DFT results

| formula | system | method | remark | harmonic wavenumber [cm-1] |
|---|---|---|---|---|
| amorphous SiO2 with a surface OH density of 4.1 nm⁻² | band of the Si-O stretch of OH bonded to Mo and Si (mixed with the Si-O stretch of OH bonded to Si; one mode per cell) at the reacting site before the step O-H* + O-MoOCl3* → (O)2MoOCl2* + HCl (earlier: MoOCl4 binds at O-H and loses Cl as HCl), 1.5 nm² cell | rev-vdW-DF2 | such values missed their lab check in r2SCAN+rVV10; one small patch, and a learned potential made the glass | 873 |